DFT results

A neutral Zn vacancy defect (VZn) (next to 4 Al and 8 Zn) in monoclinic Zn7Al (space group C2/m) (32-atom cell) was studied in r2SCAN meta-GGA, where its density of states within about 0.4 eV of the Fermi level equals 0.306 states/eV per atom.

Within BLYP, a neutral Ta vacancy in Ti3TaRu4 (space group P4/mmm) (32-atom cell) is found to have a density of states within about 0.4 eV of the Fermi level of 0.334 states/eV per atom.

Within HSE06 hybrid DFT, Co substituting for Ni in Pt7Ni (space group Fm-3m) (1 in 4) (remark: doubtful: the cells may be in different spin or electronic states, so their differences needn't come from the stated change) is found to have a density of states within about 0.4 eV of the Fermi level of 0.613 states/eV per atom, a spin polarisation near the Fermi level of -30.08 %, a net spin moment of the cell of 18.19 μB and a largest spin moment on one atom of 2.511 μB.

tetragonal NbCu2Ga (space group P4/mmm) was studied in DFT (PBEsol), where its density of states within about 0.4 eV of the Fermi level equals 0.509 states/eV per atom.

A Pd-on-Ni substitution (PdNi) (site 1 of 2) in tetragonal PtNi2Cu3Al6 (space group P4mm) (1 in 8) was studied in r2SCAN+rVV10, where its density of states within about 0.4 eV of the Fermi level equals 0.243 states/eV per atom.

monoclinic La5Pt2 (space group C2/c) was studied in SG4, where its density of states within about 0.4 eV of the Fermi level equals 1.210 states/eV per atom.

A Hf-on-Al substitution (HfAl) in C11b Cr2Al (space group I4/mmm) (1 in 9) was studied in HSEsol, where its density of states within about 0.4 eV of the Fermi level equals 0.455 states/eV per atom.

Within TM, a Mo-on-Au substitution (MoAu) in B11 TiAu (1 in 16) is found to have a density of states within about 0.4 eV of the Fermi level of 0.683 states/eV per atom.

Within r2SCAN meta-GGA, a neutral In vacancy defect (VIn) in trigonal Ca3AuIn3Ge2 (space group P31m) (27-atom cell) is found to have a density of states within about 0.4 eV of the Fermi level of 0.264 states/eV per atom.

tetragonal BaBi4O6Br2 (space group I4/mmm) was studied in OFR2 (remark: doubtful), where its density of states within about 0.4 eV of the Fermi level equals 0.173 states/eV per atom.

orthorhombic PtNi2CuAl4 (space group Pmmm) was studied in v2-sregTM, where its density of states within about 0.4 eV of the Fermi level equals 0.325 states/eV per atom.

Sn substituting for Mg (4-fold site) in Ba2Mg3In4Al (space group C222) (1 in 9) was studied in r2SCAN+rVV10, where its density of states within about 0.4 eV of the Fermi level equals 0.390 states/eV per atom.

Within revTPSS, Pt substituting for Cu in Hf4CuZn (space group P4/mmm) (1 in 4) is found to have a density of states within about 0.4 eV of the Fermi level of 0.663 states/eV per atom.

Within HISS+SOC, an Al-on-C substitution (AlC) (site 1 of 3) in monoclinic GeSi12C3 (space group Cm) (1 in 6) is found to have a density of states within about 0.4 eV of the Fermi level of 0.076 states/eV per atom.

LaY5Sb6 (space group C2/m) was studied in DFT (PBEsol), where its density of states within about 0.4 eV of the Fermi level equals 0.174 states/eV per atom.

Au substituting for Ag in Mg2NiAg (space group P4/mmm) (1 in 8) was studied in SG4, where its density of states within about 0.4 eV of the Fermi level equals 0.417 states/eV per atom.

An Ag-on-Mn substitution (AgMn) in B2 NiMn (space group Pm-3m) (1 in 16) was studied in DFT (PBEsol), where its density of states within about 0.4 eV of the Fermi level equals 0.753 states/eV per atom, its spin polarisation near the Fermi level equals -32.68 %, its net spin moment of the cell equals 64.82 μB and its largest spin moment on one atom equals 3.472 μB.

A Co-on-Ru substitution (CoRu) (16-fold site) in rhombohedral Cr9Ru4 (space group R-3m) (1 in 16) was studied in DFT (PBEsol), where its density of states within about 0.4 eV of the Fermi level equals 1.085 states/eV per atom.

tetragonal Zr2Ti3VC6 (space group P4/mmm) was studied in DFT (PBEsol), where its density of states within about 0.4 eV of the Fermi level equals 0.281 states/eV per atom.

orthorhombic RhSnPb (space group Ima2) was studied in rev-vdW-DF2, where its density of states within about 0.4 eV of the Fermi level equals 0.494 states/eV per atom.

monoclinic Zr4Te3Se (space group Pm) was studied in mBEEF, where its density of states within about 0.4 eV of the Fermi level equals 0.429 states/eV per atom.

A neutral In vacancy defect (VIn) in cubic Rh7In (space group Fm-3m) (32-atom cell) was studied in HSE06 hybrid DFT, where its density of states within about 0.4 eV of the Fermi level equals 0.786 states/eV per atom.

A Li-on-Ga substitution (LiGa) (14-fold site) in cubic ScCoGa3 (space group Pm-3m) (1 in 18) was studied in r2SCAN meta-GGA, where its density of states within about 0.4 eV of the Fermi level equals 0.461 states/eV per atom.

Within BEEF-vdW, a neutral Cr vacancy defect (VCr) in trigonal Ba3ZrCr2O9 (space group P-3m1) (30-atom cell) is found to have a density of states within about 0.4 eV of the Fermi level of 0.335 states/eV per atom, a spin polarisation near the Fermi level of 62.68 %, a net spin moment of the cell of 2 μB and a largest spin moment on one atom of 1.165 μB.